- GaN2Sc [P3m1, #156], (11-20) plane strained biaxially by +1.5%: DFT (LDA) strain energy 4.365 meV/atom, mean in-plane stress (negative in compression) 3.796 GPa